According to RPBE//rev-vdW-DF2, the reaction CCO* → C2* + O* on Mo(111) (remark: not checked against measurements) has an energy change of the surface reaction, each species adsorbed on its own of -0.87 eV.
At the HSE06-D3(BJ)//r2SCAN+rVV10 level, the etch step (*Si)3SiF + CF2(g) → (*Si)2SiF-CF2-*Si (CF2 inserting into the Si-Si back bond) on Si(111), with one F on each top Si atom (1.15 nm² cell) (remark: r2SCAN+rVV10 missed its lab check on barriers) shows a ΔE‡ relative to the adsorbed state of 0.27 eV, an apparent activation barrier relative to the separated reactants of 0.16 eV, an activation energy of the reverse reaction of 1.11 eV and an overall barrier (largest rise from any state to a later one) of 0.27 eV.
At the DFT-HSE06 level, the O–vacancy pair (OC–VC) in C (No. 227) (charge 0, spin 1, about C3v symmetry, nucleus: C with 4 C at 1.53 to 1.55 Å, 2.44 Å from the atom with the most spin, mean of 3 alike) shows a ¹³C hyperfine A-tensor eigenvalue closest to zero of 11.5 MHz, a ¹³C hyperfine principal value A<sub>2</sub> (intermediate in magnitude) of 11.7 MHz, a largest-magnitude principal value of the ¹³C hyperfine tensor of 17.0 MHz and a core-polarization correction to the ¹³C Fermi-contact hyperfine coupling of -1.63 MHz.
At the rev-vdW-DF2 level, scission of CH<sub>3</sub>C(CH<sub>2</sub>)NC(CH<sub>3</sub>)NC(CH<sub>3</sub>)CH<sub>3</sub>* into CH<sub>3</sub>C(CH<sub>2</sub>)NC(CH<sub>3</sub>)NC(CH<sub>2</sub>)CH<sub>3</sub>* and H* on the (100) face of the δ phase of Ni<sub>2</sub>Si terminated by Ni (axes b < a < c) shows a breaking C-H bond distance at the TS of 1.61 angstrom, an imaginary frequency of the transition state (magnitude, rigid slab) of 805 cm^-1, a net adsorbate charge at the transition state from Bader analysis of -0.83 e and a zero-point energy contribution to the forward activation barrier of -0.12 eV.
At the rev-vdW-DF2 level, the reaction CHNH* → CNH* + H* on Co/Si-terminated CoSi2(110) (remark: not checked against measurements) shows an energy change of the surface reaction, each species adsorbed on its own of 0.81 eV.
According to B2GP-PLYP-D3(BJ)//ωB97X-D3(BJ), the gas-phase dissociative ionization e⁻ + HONO → NO + OH⁺ + 2 e⁻ (parent molecule: nitrous acid) (remark: this method's mean absolute error is over its lab check's limit) has a thermodynamic threshold energy at 0 K of 14.85 eV.
According to HSE06 ΔSCF, a Hf atom (bonded to 6 O at 1.95 to 2.58 Å; 5.7 Å into the amorphous HfO2 from the interface) in a stack of HfO2 on GaAs(110) (remark: atoms' shifts narrowly missed their lab check; one small model of the interface; the frozen core made Hf's shifts 21% too large in test molecules) has a core-level shift (CLS) of Hf 4f from its mean binding energy at interior sites of the amorphous HfO<sub>2</sub> of -0.03 eV.
At the TASK level, LaOs<sub>2</sub>Si<sub>2</sub> (No. 139) (remark: not checked against measurements) shows a product of bulk resistivity and electron mean free path for current along a, with constant mean free path of 22.0 ×10⁻¹⁶ Ω m², a ρ₀λ product along c (constant mean free path approximation) of 10.4 ×10⁻¹⁶ Ω m² and an orientation-averaged ρ₀λ figure of merit in the constant-mean-free-path approximation of 16.0 ×10⁻¹⁶ Ω m².
According to DFT-HSE06, interstitial Cu in monoclinic HfO2 (P21/c) (net spin 1 μB at charge +2 and 0 μB at charge +1) (remark: one vibration describes it poorly; the host also self-traps holes; such values missed their lab check) has a full width at half maximum of the emission band at 0 K for hole capture at charge +1 of 0.38 eV.
According to RPBE//rev-vdW-DF2, an adlayer of OH on Si-terminated Mo5Si3(110) (1.01 nm² cell) (remark: not checked against measurements) has a mean reaction energy per adsorbate for forming the adlayer from H<sub>2</sub>O(g) and H<sub>2</sub>(g), at 1.0 nm⁻² of -0.59 eV, a mean reaction energy per adsorbate for forming the adlayer from H<sub>2</sub>O(g) and H<sub>2</sub>(g), at 4.0 nm⁻² of -0.57 eV, a mean reaction energy per adsorbate for forming the adlayer from H<sub>2</sub>O(g) and H<sub>2</sub>(g), at 6.0 nm⁻² of -0.55 eV, a mean reaction energy per adsorbate for forming the adlayer from H<sub>2</sub>O(g) and H<sub>2</sub>(g), at 8.0 nm⁻² of -0.53 eV, a mean reaction energy per adsorbate for forming the adlayer from H<sub>2</sub>O(g) and H<sub>2</sub>(g), at 9.9 nm⁻² of -0.51 eV and a mean reaction energy per adsorbate for forming the adlayer from H<sub>2</sub>O(g) and H<sub>2</sub>(g), at 11.9 nm⁻² of -0.44 eV.
At the DFT-PBEsol level, randomly distributed substitutional O on N sites in TaN (No. 187) (5.9 per 100 lattice sites, or 12% of the N sites) shows an RMS atomic displacement from lattice sites of 0.02 angstrom and a largest principal strain against the perfect crystal at equal volume (in any cell, uncertain by up to 2 points) of 0.3 %.
According to r2SCAN-D4//ωB97X-D3(BJ), dissociative electron ionisation of isolated BH<sub>3</sub>(OH<sub>2</sub>) (products: BH<sub>3</sub>, H<sub>2</sub>O⁺, 2 e⁻) (remark: not checked against measurements) has a thermodynamic threshold energy at 0 K of 12.90 eV.